DFT results

SnZn2As3 (Cc), (010)-oriented surface, 6.1 Å film; PET-MAD-S 1.6 (machine-learned potential); surface energy σ: 0.72 J/m2
SrH4N2 (I41/amd), (001) surface, 5.5 Å film; PBEsol+D3(BJ) (remark: doubtful: it includes the strain energy of another functional's geometry); surface energy σ: 0.56 J/m2
Nb6VPd (I4/mmm), (100) surface, 4.6 Å film; optB88-vdW (remark: doubtful: it includes the strain energy of another functional's geometry); surface energy σ: 2.19 J/m2
Zn2Au2MgSr (P-3m1), (11-20)-oriented surface, 6.7 Å film; PET-OMAD-S (machine-learned potential); surface energy σ: 0.90 J/m2
K2CdGeSe4 (I-42m), (100) surface, 11.9 Å film; r2SCAN+D3(BJ) (remark: doubtful: it includes the strain energy of another functional's geometry); surface energy σ: 0.37 J/m2
BaMg2AgZn (I4mm), (100) surface, 9.1 Å film; MS0 (remark: doubtful: it includes the strain energy of another functional's geometry); surface energy σ: 0.66 J/m2
Mn3Al2B2 (Cmmm), (100) surface, 5.7 Å film; r²SCAN; surface energy σ: 2.31 J/m2
BaPtIn3 (I4mm), (100) surface, 9.5 Å film; PBEsol; surface energy σ: 0.76 J/m2
In3Au2 (P6_3/mmc), (0001)-oriented surface, 13.2 Å film; mBEEF; surface energy σ: 0.61 J/m2
PtAgCu2 (I4/mmm), (100) surface, 4.0 Å film; EAM (force field); surface energy σ: 1.67 J/m2
PdSc6Si2 (P-62m), (10-10)-oriented surface, 6.3 Å film; SevenNet-l3i5 (machine-learned potential); surface energy σ: 0.98 J/m2
Ba2RhNi (R3m), (11-20) surface, 4.2 Å film; HSE06 (remark: doubtful: it includes the strain energy of another functional's geometry); surface energy σ: 0.40 J/m2
Ga3NAsSb (Imm2), (010)-oriented surface, 3.9 Å film; r²SCAN; surface energy σ: 0.36 J/m2
NbAlSc2O7 (Cm), (010)-oriented surface, 4.4 Å film; r²SCAN; surface energy σ: 1.44 J/m2
CuRu2Sc3 (P4/mmm), (110)-oriented surface, 4.5 Å film; PET-OMat-S (machine-learned potential); surface energy σ: 1.49 J/m2
Cu4As (I4/m), (100)-oriented surface, 8.7 Å film; PBEsol+D3(BJ) (remark: doubtful: it includes the strain energy of another functional's geometry); surface energy σ: 2.35 J/m2
In3Ag (P-6m2), (11-20)-oriented surface, 9.7 Å film; SCAN+rVV10 (remark: doubtful: it includes the strain energy of another functional's geometry); surface energy σ: 0.38 J/m2
Ga3PtSc2YGe2 (Amm2), (010)-oriented surface, 11.9 Å film; HSE06 (remark: doubtful: it includes the strain energy of another functional's geometry); surface energy σ: 0.86 J/m2
InGa3N2Sb2 (Cm), (010) surface, 5.7 Å film; HSE06 (remark: doubtful: it includes the strain energy of another functional's geometry); surface energy σ: 0.40 J/m2
GeSi3C (R-3m), (11-20)-oriented surface, 3.6 Å film; LDA (remark: doubtful: it includes the strain energy of another functional's geometry); surface energy σ: 0.98 J/m2
NaInSi2O6 (C2/c), (001) surface, 10.3 Å film; r²SCAN; surface energy σ: 1.39 J/m2
Zn2WTi5 (I4/mmm), (100)-oriented surface, 9.0 Å film; PET-MAD-S 1.6 (machine-learned potential); surface energy σ: 2.09 J/m2
InMgCsAs2 (C2/m), (010)-oriented surface, 6.6 Å film; PET-MAD-S 1.6 (machine-learned potential); surface energy σ: 0.56 J/m2
Hg2CdSe2Te (Cmc2_1), (110)-oriented surface, 19.8 Å film; SOGGA (remark: doubtful: it includes the strain energy of another functional's geometry); surface energy σ: 0.20 J/m2
Zn2OSe (I-42d), (110) surface, 3.6 Å film; PBEsol; surface energy σ: 0.34 J/m2
In2ScY2 (P4/mbm), (101)-oriented surface, 7.6 Å film; HSE06 (remark: doubtful: it includes the strain energy of another functional's geometry); surface energy σ: 1.28 J/m2
HgAg2GeS2Te2 (Fmm2), (110)-oriented surface, 12.0 Å film; SevenNet-0 (machine-learned potential); surface energy σ: 0.18 J/m2
SbVO4 (P2_1/c), (001)-oriented surface, 10.3 Å film; HISS (remark: not the ground state; doubtful: it includes the strain energy of another functional's geometry); surface energy σ: 2.16 J/m2
Ga2CuBa (Cmcm), (110)-oriented surface, 7.8 Å film; PET-MAD-S 1.6 (machine-learned potential); surface energy σ: 0.93 J/m2
LuNiAl2 (Cmcm), (001) surface, 10.2 Å film; r2SCAN+rVV10; surface energy σ: 2.17 J/m2
ZrVCN (R-3m), (11-20)-oriented surface, 7.7 Å film; HSE06 (remark: doubtful: it includes the strain energy of another functional's geometry); surface energy σ: 2.38 J/m2
SnV (P6/mmm), (10-10)-oriented surface, 12.5 Å film; SCAN+rVV10 (remark: doubtful: it includes the strain energy of another functional's geometry); surface energy σ: 1.70 J/m2